formula, symmetry, case, functional, remark, result
Ti₃Pt₂NiSi₃, "P3m1, #156", -, GGA-PBEsol, without LO-TO splitting, top zone-centre optical mode 344 cm^-1
CsC₈(10-10), "P6/mmm, #191", 8.6 Å film, rSCAN, doubtful: it includes the strain energy of another functional's geometry, γ_surf 2.63 J m⁻²
Y₆Al₂O, "Fm-3m, #225", -, HSE, -, bulk elastic modulus 65 GPa
HfNi₂Si₂, "I4/mmm, #139", "bismuth substitutional on hafnium, 1 in 5", r²SCAN, -, DOS near EF (about ±0.4 eV) 0.480 states/eV per atom
BaPdS2, Cmcm, "(110) surface, 5.7 Å film", GGA-PBEsol, -, ionization energy 3.37 eV
PrLiIn₅, "P4/mmm, #123", -, GGA-PBEsol, -, DOS near EF (about ±0.4 eV) 1.106 states/eV per atom; spin polarization near EF 60.48 %; maximum local spin moment 2.014 μ_B
MgZn₅S₅Se, "P3m1, #156", "phosphorus substitutional on selenium, 1 in 4", DFT-LDA, "doubtful: the moment doesn't fit the electron count, so bands are partly filled on this k-mesh", calculated largest gap near EF 1.208 eV; calculated HOMO-LUMO energy gap ΔEHL 0.000 eV
FeZn₂(110), "I4/mmm, #139", 7.3 Å film, DFT-LDA, -, DOS near EF (about ±0.2 eV) 0.497 states/eV per atom; maximum local spin moment 2.653 μ_B